DFT results

We ran r2SCAN on hexagonal Mo3CrN4(11-20) (P-6m2) (7.0 Å film) (remark: doubtful) and found that its surface energy per unit area is 2.47 J/m2. In experiments on the (110) surface of ZnSe (F-43m), the surface energy is 0.6 J/m² ((110) face, fracture energy, fracture experiments). We ran revPBE on the (110) surface plane of ZnSe (zinc selenide) (11.8 Å film) (remark: doubtful: it includes the strain energy of another functional's geometry) and found that its surface energy per unit area is 0.18 J/m2. When monoclinic Cu3Al4(100) (C2/m) (4.4 Å film) is calculated with PBE, the surface energy per unit area is 1.02 J/m2. We ran SevenNet-l3i5 (machine-learned potential) on the (11-20) surface of CuCrS2 (R3m) (3.5 Å film) and found that its surface energy per unit area is 0.38 J/m2. When orthorhombic AuIn4(110) (Ccce) (5.7 Å film) is calculated with PBEsol (remark: doubtful: it includes the strain energy of another functional's geometry), the surface energy per unit area is 0.61 J/m2. We ran PBEsol on double perovskite MgLa2TiO6(010) (5.6 Å film) and found that its surface energy per unit area is 1.13 J/m2. When rock-salt zirconium nitride(110) (Fm-3m) (19.3 Å film) is calculated with PBE (remark: doubtful: it includes the strain energy of another functional's geometry), the surface energy per unit area is 2.63 J/m2. When rhombohedral ordered ZnS0.6Se0.4(11-20) (R3m) (7.7 Å film) is calculated with LDA (remark: doubtful: it includes the strain energy of another functional's geometry), the surface energy per unit area is 0.54 J/m2. When L12 Pd3Sn(111) (Pm-3m) (6.9 Å film) is calculated with PBE (remark: doubtful: it includes the strain energy of another functional's geometry), the surface energy per unit area is 1.07 J/m2. We ran WC on tetragonal NiCu(001) (P4/nmm) (14.1 Å film) (remark: doubtful: it includes the strain energy of another functional's geometry) and found that its surface energy per unit area is 1.85 J/m2. We ran PBEsol on rock-salt scandium nitride(001) (20.3 Å film) (remark: doubtful: it includes the strain energy of another functional's geometry) and found that its surface energy per unit area is 1.38 J/m2. When the (110) surface of InP (F-43m) is measured, the surface energy is 0.86 J/m² (single crystal, (110) face, indentation bend fracture). When the (110) surface plane of InP (indium phosphide) (10.4 Å film) is calculated with PET-OMat-S (machine-learned potential), the surface energy per unit area is 0.58 J/m2.